{"compound": "CaRuO4", "space_group": "I41/amd", "system": "-3% biaxial strain in the (001) plane", "method": "r2SCAN", "conduction-band effective mass [mₑ]": 4.34}
{"compound": "C12H16Cl4N2O6Pt", "space_group": "P-1", "system": "at 4 GPa", "method": "EV93", "conduction-band effective mass [mₑ]": 1.70}
{"compound": "BaSrGeAs₂", "space_group": "P2₁", "system": "+1.5% biaxial strain in the (001) plane, other dimensions held", "method": "PBEsol", "conduction-band effective mass [mₑ]": 0.47}
{"compound": "NaHSe", "space_group": "P2₁/m", "system": "+1.5% shear strain between [001] and [010]", "method": "GLLB-SC", "conduction-band effective mass [mₑ]": 0.35}
{"compound": "ordered MoTe₁.₇₅Se₀.₂₅", "space_group": "Cm", "system": "-3.6% biaxial strain in the (100) plane, other dimensions held", "method": "r²SCAN+rVV10", "remark": "doubtful", "conduction-band effective mass [mₑ]": 0.42}
{"compound": "SrLa₂Te₂F₄", "space_group": "I4/mmm", "system": "+1% uniaxial strain along [001]", "method": "PBEsol", "conduction-band effective mass [mₑ]": 0.43}
{"compound": "Ca3Sc2O6", "space_group": "I4/mmm", "system": "on the lattice of Ca3Al2O6", "method": "PBEsol", "remark": "doubtful", "conduction-band effective mass [mₑ]": 1.20}
{"compound": "ordered Mg₀.₄Zn₀.₆S₀.₈Se₀.₂", "space_group": "I-4m2", "method": "PBEsol", "conduction-band effective mass [mₑ]": 0.19}
{"compound": "Ga₂Si₂Se₇", "space_group": "C2/m", "method": "SCAN", "remark": "doubtful: the gap is so narrow that the bands may be inverted", "conduction-band effective mass [mₑ]": 0.51}
{"compound": "CsRbPtC₂", "space_group": "P3m1", "method": "LDA", "conduction-band effective mass [mₑ]": 0.32}
{"compound": "Ca3Sn2O7", "space_group": "I4/mmm", "method": "vdW-DF-cx", "conduction-band effective mass [mₑ]": 0.33}
{"compound": "Cs₃Cl₂Br", "space_group": "P-6m2", "system": "-0.8% uniaxial strain along [0001]", "method": "LDA", "conduction-band effective mass [mₑ]": 0.53}
{"compound": "davemaoite (CaSiO₃)", "space_group": "Pm-3m", "system": "-2.25% biaxial strain in the (001) plane", "method": "HSE06", "conduction-band effective mass [mₑ]": 0.39}
{"compound": "MgGeO₃ ilmenite", "system": "+1% uniaxial strain along [0001], other dimensions held", "method": "r²SCAN+rVV10", "conduction-band effective mass [mₑ]": 0.35}
{"compound": "XeCl₄", "space_group": "I4/m", "system": "at 4 GPa", "method": "r²SCAN+D3(BJ)", "conduction-band effective mass [mₑ]": 0.58}
{"compound": "Kr", "space_group": "Fm-3m", "system": "at 3 GPa", "method": "r²SCAN+D3(BJ)", "conduction-band effective mass [mₑ]": 0.38, "measured": "Kr (solid, Fm-3m) at ambient pressure: electron mass = 0.5 m_e (from Wannier series of methyl iodide impurity, impurity absorption spectra)"}
{"compound": "C16H11ClO", "space_group": "P1", "system": "+2.25% uniaxial strain along [010], other dimensions held", "method": "r²SCAN+D3(BJ)", "remark": "doubtful", "conduction-band effective mass [mₑ]": 6.30}
{"compound": "HfZr₂S₃Se₃", "space_group": "Cm", "system": "-0.8% biaxial strain in the (001) plane", "method": "HLE16", "remark": "doubtful", "conduction-band effective mass [mₑ]": 0.73}
{"compound": "CSe₂", "space_group": "P4₂/mnm", "method": "mTASK", "remark": "doubtful", "conduction-band effective mass [mₑ]": 1.78}
{"compound": "C₆H₉InF₃NO", "space_group": "P2₁/c", "method": "vdW-DF-C09", "conduction-band effective mass [mₑ]": 4.71}
{"compound": "MgAu₂SnSe₄", "space_group": "I-4", "method": "HSE06", "conduction-band effective mass [mₑ]": 0.05}
{"compound": "C18H4Cl4N4S4", "space_group": "P-1", "system": "at 2 GPa", "method": "HSE06+D3", "remark": "doubtful", "conduction-band effective mass [mₑ]": 0.95}
{"compound": "RbIBr2", "space_group": "R-3m", "system": "+2.4% uniaxial strain along [0001], other dimensions held", "method": "PBEsol", "conduction-band effective mass [mₑ]": 0.76}
{"compound": "C6H2Br2N2O", "space_group": "P212121", "system": "at 1 GPa", "method": "OFR2", "conduction-band effective mass [mₑ]": 3.98}
{"compound": "ordered Hf₀.₅Zr₀.₅Mo₂O₈", "space_group": "C2", "system": "at 10 GPa", "method": "PBEsol", "conduction-band effective mass [mₑ]": 2.01}
{"compound": "C₂H₄N₂O₂", "space_group": "P2₁/c", "system": "at 6 GPa", "method": "rVV10", "conduction-band effective mass [mₑ]": 1.06}
{"compound": "CsH", "space_group": "Pm-3m", "system": "+3% biaxial strain in the (111) plane", "method": "r2SCAN", "conduction-band effective mass [mₑ]": 0.42}
{"compound": "Yb₂O₂Se", "space_group": "P-3m1", "system": "at 3 GPa", "method": "r2SCAN", "remark": "doubtful", "conduction-band effective mass [mₑ]": 0.61}
{"compound": "Cs₂Te₃", "space_group": "Cmc2₁", "system": "-2% uniaxial strain along [100]", "method": "r2SCAN", "conduction-band effective mass [mₑ]": 0.44}
{"compound": "HfSiO₄", "space_group": "Cmmm", "system": "-1.2% biaxial strain in the (010) plane", "method": "mBJ", "conduction-band effective mass [mₑ]": 0.65}
{"compound": "K₂SnAs₂", "space_group": "Ibam", "system": "+0.8% uniaxial strain along [010]", "method": "r2SCAN", "remark": "doubtful", "conduction-band effective mass [mₑ]": 0.19}
{"compound": "CaPbC₂O₆", "space_group": "R-3", "method": "PBEsol", "conduction-band effective mass [mₑ]": 1.19}